the gas-phase dissociation V(SMe)4⁻ → V(SMe)3⁻ (rearranged) + SMe was studied in ωB97M-V//ωB97X-D3(BJ) (remark: not checked against measurements; far from the other functionals), where its fragmentation energy at 0 K equals 2.92 eV.

Ga on the Al site complexed with Zn on the Al site in corundum (aluminum oxide) (charge 0, spin 1/2, about C1 symmetry, nucleus: Ga with 6 O at 1.89 to 2.09 Å, part of the defect, 4.26 Å from the atom with the most spin) was studied in r2SCAN on HSE06 geometries (remark: HSE06, which gave the structure, may spread the hole too far; the isotropic part lacks core polarization; in a test radical the isotropic part was over 25% off the all-electron value), where its isotropic hyperfine parameter a(⁶⁹Ga) equals -16.3 MHz and its dipolar hyperfine coupling T(⁶⁹Ga) (A∥ = A$_{iso}$ + 2T) equals 0.24 MHz.

Within LAK on r2SCAN geometries, heavily lead-doped SnO$_2$ (P42/mnm) with 2.08% tin-site substitution (5.7×10²⁰ cm⁻³) (periodic dopants in charge state q = 0, undoped lattice parameters from r2SCAN, w/o SOC) (remark: not checked against measurements) is found to have a ΔE$_V$ on doping (host-core aligned) of -0.007 eV, a valence-band-edge spectral weight after doping of 100 %, a projection of the VBM state onto Pb of 0.0 %, a dopant-induced CB edge shift (host-core reference) of -0.082 eV, a CBM spectral weight of 97 % and a Pb contribution to the conduction band minimum of 5.0 %.

gaseous TiCl4(CO) (name: carbonyltetrachlorotitanium) was studied in binary-encounter-Bethe (BEB) theory on G0W0 levels//ωB97X-D3(BJ) (remark: not checked against measurements), where its maximum total electron-impact ionization cross section equals 19.5 Å² and its electron impact energy at maximum σ$_{ion}$ equals 74 eV.

ZnTe (F-43m) with 6.25% of the Te atoms replaced by I (1.1×10²¹ cm⁻³) (periodically arranged neutral impurities, cell dimensions from r2SCAN+rVV10 for the undoped crystal, no spin-orbit interaction) was studied in HSE06 on r2SCAN geometries (remark: not checked against measurements), where its free-electron count per dopant equals 1 and its calculated bandgap of the undoped material equals 2.283 eV.

Within r2SCAN+rVV10, one He atom on free-standing monolayer h-BN with a nearest-neighbour vacancy pair (remark: r2SCAN+rVV10 missed its lab check on the few such cases measured) is found to have a permeation TS energy (gas-phase reference) of 1.49 eV, a ΔE$_{ads}$ in the physisorption well (negative when bound) of -0.014 eV and a permeation barrier from the physisorbed state of 1.50 eV.

An O atom (bonded to 1 Ga and 3 Zn; 3.13 Å from the defect) at an O vacancy holding one H (charge +1; as H on metal; the missing O was bonded to 1 Ga and 3 Zn; nearest metals Zn at 1.9 Å, Zn at 1.9 Å, Ga at 2.0 Å, Zn at 2.4 Å and Zn at 3.7 Å) in amorphous Ga-Zn-O with Ga:Zn = 1:1 was studied in HSE06 on r2SCAN geometries (remark: such values missed their lab check; a learned potential made the glass), where its ¹⁷O quadrupole coupling constant (C_Q) equals 1.42 MHz.

Within rev-vdW-DF2, the band of the skeletal bend at CH bonded to two C and Ru (mixed with the antisymmetric Ru-C stretch of CH bonded to two C and Ru; the lower in wavenumber of 2 such; one mode per cell) at the reacting site before the step O-Ru(EtCp)* + N2H4 → O-Ru(NHNH2)* + EtCpH (earlier: Ru(EtCp)(dmpd) binds at O-H and loses dmpd as Hdmpd; dmpd = 2,4-dimethylpentadienyl) on Q³ α-cristobalite SiO$_2$(101) surface (4.9 SiOH nm⁻²) (slab model with a cell area of 1.6 nm²) (remark: such values missed their lab check in r2SCAN+rVV10) is found to have a harmonic frequency of 556 cm^-1.

Within LAK on r2SCAN geometries, an O atom (bonded to 2 In and 1 Ga at 1.85 to 2.15 Å) in amorphous indium gallium zinc oxide with an atomic ratio of In:Ga:Zn = 3:2:1 (quenched, defect-free, sample ID 7) (remark: such values missed their lab check; a learned potential made the glass) is found to have a ¹⁷O quadrupole coupling constant (C_Q) of 5.21 MHz.

Within r2SCAN+rVV10, the etch step (*Si)2SiCl2 + Cl(g) → (*Si)SiCl3 + *Si• (Cl• breaking the Si-Si back bond; once the site has reacted with 1 Cl2) on Si(111), with one Cl on each top Si atom (1.15 nm² cell) (remark: this method missed its lab check on barriers; an adsorbed atom starts beneath the surface; includes the strain of a crowded layer; semilocal DFT tends to lower or remove radicals' barriers; without the halogen atom's spin-orbit coupling) is found to have an E$_{TS}$ − E$_{separated}$ reactants of -0.11 eV.

Within PBEsol ΔSCF on r2SCAN geometries, La on the Zr site complexed with F at an interstitial site in baddeleyite (zirconium dioxide) (charge -2, atom: F with 3 Zr at 2.25 to 2.81 Å, 8 O at 2.38 to 2.87 Å and 1 La at 2.48 Å, part of the defect) (remark: such values missed their lab check, which had only other elements) is found to have a F 1s binding energy minus that of fluorine substituting for oxygen in charge state +1 of -1.78 eV.

polar orthorhombic (Pca21) ZrO2 with V on 3.12% of the cation sites and N on 1.56% of the anion sites (stress-free, one quasi-random Zr31VO63N cell, uniform polarization reversal with the polar and spacer layers swapping roles) was studied in PBEsol (remark: the same calculation in r2SCAN+rVV10 missed its lab check; real films switch at far lower fields), where its intrinsic coercive field from the maximum slope of the switching path, forward equals 9.6 MV/cm and its backward intrinsic coercive field (maximum-slope estimate from the switching path) equals 8.3 MV/cm.

Within transition-state theory on rev-vdW-DF2//r2SCAN+rVV10, the etch step (*Si)2CH2 + H(g) → (*Si)CH3 + *Si• (H• breaking the C-Si back bond, from the C side; once the site has reacted with 1 H2) on 4H-SiC(000$\bar{1}$) with a single hydrogen atom chemisorbed on each first-layer C atom (lateral cell size: 0.98 nm²) (remark: r2SCAN+rVV10 missed its lab check on barriers; a lower path may exist; for an etchant aimed at that atom, though a free one may go elsewhere; on the hexagonally stacked one of this polytype's two terraces; semilocal DFT tends to lower or remove radicals' barriers) is found to have a log10 of the rate of passage through the TS in s⁻¹ per free site from the gas-phase reactant at 1 Torr and 25 °C of 2.6, a log10 of the rate of passage through the TS in s⁻¹ per free site from the gas-phase reactant at 1 Torr and 250 °C of 3.7 and a log10 of the rate of passage through the TS in s⁻¹ per free site from the gas-phase reactant at 1 Torr and 600 °C of 4.3.

One impact of a neutral 50 eV Ar atom on fluorinated monoclinic HfO2(-111), with 18.3 F per nm² (incident along the normal, aimed at a point 0.1 Å from the highest atom, which is F, on a line that passes 0.08 Å from F 1.8 Å above the top and 0.69 Å from Hf at the top, slab at 0 K, at the moment of the greatest force on the projectile) was studied in PBEsol on r2SCAN geometries (remark: not checked against measurements; one trajectory, not a mean), where its PE vs. resting slab + distant projectile equals 21.91 eV.

An ordered monolayer of the thiol C4H10S (R-SH → RS* + H*, R = butyl, H* on a surface anion) on pristine RuO$_2$(110) (packing density 2.55 molecules/nm², 1 per supercell) was studied in optB88-vdW on rev-vdW-DF2 geometries (remark: not checked against measurements; r2SCAN+rVV10's magnetism here may be an artefact; noisy by about 0.05 eV), where its work function Φ of the uncoated substrate equals 5.75 eV.

The etch step *AsH + HF(g) → F (on 1 Ga) + *AsH-H (HF splitting its H-F bond; once the site has reacted with 1 HF) on bare GaAs(110) (1.35 nm² cell) was studied in rev-vdW-DF2//r2SCAN+rVV10 (remark: not checked against measurements), where its barrier height ΔE‡ above the adsorbed pre-reaction complex equals 1.23 eV, its energy of the transition state with respect to the infinitely separated reactants equals 0.39 eV and its E$_a$,rev equals 0.41 eV.

TS1 along the solution-phase (water) Si-Si bond-cleavage path of Si(OH)$_3$-SiH$_2$F, a Si cluster model, by the HF$_2$⁻ ion (3 further explicit waters, etchant at 1 mol/L, associative path; at this point: Si-F forms) was studied in ωB97M-V/SMD//B3LYP-D4, where its Si-Si WBO (bond to leaving group) equals 0.86, its IAO charge on the central Si atom equals 1.52 e, its IAO atomic charge on the departing Si atom equals 0.81 e and its Si-F WBO (bond being formed) equals 0.24.

S trapped at a vacancy in titanium [P6$_3$/mmc] (S adjacent to 10 Ti) was studied in r²SCAN (remark: not checked against measurements), where its interstitial S–vacancy binding energy without zero-point correction (positive = attractive) equals 1.46 eV and its interstitial S–vacancy binding energy including zero-point energy (positive = attractive) equals 1.49 eV.

the first transition state in the aqueous cleavage of the Si-O bond of Si(OH)3-OC(O)CH3 (a cluster model of deposited SiO2) by HF with H3O⁺ (3 further explicit waters, etchant at 1 mol/L, its parts already together, associative path; at this point: Si-F forms and H transfer) was studied in B3LYP-D4/C-PCM, where its Si–O_LG distance (LG: leaving group) equals 1.712 Å, its imag. freq. (abs. value) equals 224 cm^-1, its internuclear distance of the nascent Si–F bond equals 2.258 Å and its angle between the forming bond and the leaving-group bond equals 176 deg.

Al(dmap)(CH3)2 adsorbed on Al-terminated θ-CuAl2(001) precovered with 3.3 dmap per nm² (1.83 nm² cell, dmap: 1-dimethylamino-2-propoxide) was studied in rev-vdW-DF2, where its maximum Al-C bond length within the adsorbate equals 1.98 Å, its length of the longest C-C bond within the adsorbed species equals 1.55 Å, its internal Al-O bond length of the adsorbate equals 1.77 Å, its internal C-O bond length of the adsorbate equals 1.41 Å, its internal Al-N bond length of the adsorbate equals 2.08 Å and its maximum C-N bond length within the adsorbate equals 1.50 Å.

Within r²SCAN, an O atom (bonded to 3 Ga; 3.66 Å from the defect) at interstitial H (charge -1; as a hydroxyl; nearest metals Ga at 2.4 Å, In at 2.6 Å, Ga at 2.7 Å, Ga at 2.9 Å and Ga at 2.9 Å) in amorphous In-Ga-O with In:Ga = 1:5 (remark: not checked against measurements; a learned potential made the glass; metals trap two of the electrons, and in HSE06 such forms are almost never as stable as charge +1; without the cell's charged background, about 0.2 eV higher per unit of positive charge; with the core hole its sign may differ) is found to have an initial-state ΔBE(O 1s) vs. the O mean in the defect-free film of 0.26 eV and an initial-state chemical shift of the O 1s XPS binding energy from the same atom's defect-free value of -0.07 eV.

A surface O atom (bonded to H and 2 Zn; 0.2 Å above the adsorbate-free surface's top heavy atom) beside intact adsorbed SiMe2(NMe2)2 on (0001)-oriented wurtzite-phase ZnO, surface-hydroxylated to 5.6 bridging OH groups/nm² (adsorbed at a surface density of 0.92 × 10¹⁴ per cm²) was studied in PBEsol ΔSCF on r2SCAN+rVV10 geometries (remark: its lab check passed, but had no case like this; the slab has an unscreened polarization field; the slab's own field lowers the top's lines by roughly 0.2 eV against the substrate's; a bond of the surface opens), where its O 1s binding energy (referenced to the vacuum level of the adsorbate-free surface, calibrated to one measured line) equals 533.97 eV and its O 1s core-level shift with respect to the substrate line equals 0.44 eV.

3C-SiC (space group F-43m) doped with 1.5×10²¹ cm⁻³ Mn occupying 3.12% of the C sites (neutral dopant superlattice, lattice fixed at the undoped r2SCAN value, C$_s$ site, without SOC) was studied in r²SCAN (remark: not checked against measurements; another form is close in energy, and other methods may prefer it; the valence band edge is ill-defined), where its calculated mean energy of the third-lowest minority-spin Mn d level in the gap (above the valence band edge) equals 1.47 eV, its calculated bottom of the third-lowest minority-spin Mn d level in the gap (above the valence band edge) equals 1.36 eV, its calculated top of the third-lowest minority-spin Mn d level in the gap (above the valence band edge) equals 1.59 eV, its filling of the third-lowest minority-spin Mn d level in the gap equals 100 % and its share on Mn of the third-lowest minority-spin Mn d level in the gap equals 66 %.

An ordered monolayer of the aminosilane C15H36N2Si (O-H* + R-SiMe2(NMe2) → O-SiMe2R* + HNMe2, R = 11-aminoundecyl) on β-phase Si$_3$N$_4$(0001) (areal densities: OH 6.0 nm⁻², NH 6.0 nm⁻²) (packing density 2 molecules/nm², 1 per supercell) was studied in rev-vdW-DF2 (remark: this kind of calculation missed its lab check; such tilts were far too large), where its chain tilt with respect to the substrate normal equals 67 deg.

Within PBEsol ΔSCF on r2SCAN geometries, Cl on the Te site complexed with Na on the Cd site in cadmium telluride (charge 0, atom: Cl with 1 Na at 2.69 Å and 3 Cd at 2.86 to 2.88 Å, part of the defect) (remark: such values missed their lab check, which had only other elements) is found to have a Cl 2p binding energy minus that of chlorine substituting for tellurium in charge state +1 of -0.06 eV.

Within RPBE on rescaled r2SCAN geometries, S trapped at a vacancy of Nb in niobium trialuminide [I4/mmm] (S adjacent to 8 Al) (remark: not checked against measurements) is found to have an interstitial S–vacancy binding energy without zero-point correction (positive = attractive) of 3.87 eV and a trapping energy of interstitial sulfur at the vacancy (positive if trapping is favourable, including r2SCAN zero-point energy) of 3.90 eV.

Within DD-PBE0 on HSE06 geometries, N on the O site complexed with Ti on the Hf site in ordered Hf$_{0.5}$Zr$_{0.5}$O$_2$ [Pc] (polar orthorhombic polymorph, (001) planes occupied alternately by hafnium and zirconium, net charge 0, electron spin 1/2, at the oxygen position averaging 2.11 Å from 2 Hf and 1 Zr, symmetry close to C1) (remark: this charge is never the stable one) is found to have a spin population summed over all Hf atoms of 0.00 electrons, a spin population summed over all N atoms of 0.83 electrons, a spin population summed over all O atoms of 0.19 electrons, a spin population summed over all Ti atoms of -0.02 electrons and a spin population summed over all Zr atoms of -0.01 electrons.

Fe diffusing by the vacancy mechanism in Ru$_2$Al$_3$ [I4/mmm] (substitutional on the Ru site, paired with V_Ru) was studied in optB86b-vdW on r2SCAN geometries (remark: not checked against measurements; an upper bound; activation energies built on it missed their lab check), where its migration barrier within the (001) plane equals 3.02 eV, its upper bound on the migration barrier for three-dimensional diffusion equals 5.70 eV and its highest saddle-point energy for solute jumps, relative to the most stable solute–vacancy pair equals 2.44 eV.

Within RPBE, a 5-atom Zn cluster on bare RuAl(110) (lowest form found, unreacted with the surface) (remark: the same calculation in r2SCAN+rVV10 missed its lab check; a larger cell may hold a lower, longer shape) is found to have an energy cost of splitting off one atom as an isolated adatom of 0.26 eV.

CH$_3$CH(CH$_3$)OH(ads) on Ir(111) (1.9 CH3C5H4/nm² preadsorbed) (periodic surface cell of 1.61 square nanometres) was studied in rev-vdW-DF2 (remark: this method missed its lab check on clean surfaces), where its adsorption energy, with more negative values meaning stronger binding equals -0.64 eV.

Within LAK on r2SCAN geometries, an O atom (bonded to 3 Ga; 3.62 Å from the defect) at an O vacancy holding one H (charge +1; as H on metal; the missing O was bonded to 3 Ga; nearest metals Ga at 1.6 Å, Ga at 1.9 Å, Ga at 3.0 Å, Ga at 3.2 Å and Ga at 3.6 Å) in amorphous Ga-Zn-O with Ga:Zn = 5:1 (remark: such values missed their lab check; a learned potential made the glass; includes a lasting rearrangement of the glass) is found to have a ¹⁷O quadrupole coupling constant (C_Q) of 4.79 MHz.

Within DD-RSH-CAM, Pt on the In site in ordered In$_{0.25}$Al$_{0.75}$As [P$\bar{4}$3m] (ordered alloy) is found to have a photoluminescence linewidth at room temperature for recombination of a valence-band hole with the defect in charge state -1 of 0.29 eV.